Q: What does rev-vdW-DF2 on r²SCAN+rVV10 geometries give for the reaction Si-N + H2 → Si-H + H-N of one molecule with one Si-N bond in hydrogenated amorphous silicon carbonitride (a-SiCN:H, 39 at.% H, Si36N22C28H54 cell) (at one 1.77 Å bond picked for a low product, with the attacked Si bonded to 1 H, 1 N and 2 C, and the leaving N to 1 H and 2 Si at angles of 114° and 121° to the bond) (remark: barely checked against measurements; the glass is a bond-switching model; probably about 0.2 eV too low, to judge by coupled cluster on molecules)?
A: The transition-state energy (relative to the free gas and the empty glass) is 2.09 eV and the activation barrier (from the molecule's lowest state beside the bond) is 2.21 eV.